| compound | system | method | result |
|---|---|---|---|
| gas-phase abstraction from Al(CH<sub>3</sub>)<sub>3</sub> by OH to form Al(CH<sub>2</sub>)(CH<sub>3</sub>)<sub>2</sub> and H<sub>2</sub>O | - | ωB97X-D3(BJ) | Hirshfeld charge of Al in the first product 0.56 e; d(O–H) of the new bond in the second product 0.96 Å; Mayer's bond order for the new oxygen-hydrogen bond in the second-listed product 1.00; partial atomic charge of oxygen in the second product (Hirshfeld method) -0.33 e |
| gas-phase abstraction Al(CH3CH(CH3)O)(CH3)2 + CH3 → Al(CH3CH(CH2)O)(CH3)2 + CH4 | - | ωB97X-D3(BJ) | Hirshfeld charge of Al in the first product 0.60 e; d(C–H) of the new bond in the second product 1.10 Å; Mayer's bond order for the new carbon-hydrogen bond in the second-listed product 1.00; partial atomic charge of carbon in the second product (Hirshfeld method) -0.17 e |
| gas-phase abstraction from AlH(CH<sub>3</sub>)<sub>2</sub> by NH<sub>2</sub> to form AlH(CH<sub>2</sub>)(CH<sub>3</sub>) and NH<sub>3</sub> | - | ωB97X-D3(BJ) | Hirshfeld charge of Al in the first product 0.52 e; d(N–H) of the new bond in the second product 1.01 Å; Mayer's bond order for the new nitrogen-hydrogen bond in the second-listed product 1.00; partial atomic charge of nitrogen in the second product (Hirshfeld method) -0.33 e |
| the gas-phase reaction Al(CH3)3 + Si(O)(OSiH3)3 → Al(CH2)(CH3)2 + Si(OH)(OSiH3)3 | second reactant: a molecular model of a non-bridging oxygen, which is an Si-O radical; surface modeled: silica | ωB97X-D3(BJ) | Hirshfeld charge of Al in the first product 0.56 e; d(O–H) of the new bond in the second product 0.96 Å; Mayer's bond order for the new oxygen-hydrogen bond in the second-listed product 0.93; Hirshfeld charge q(O) at the reaction site of product 2 -0.31 e |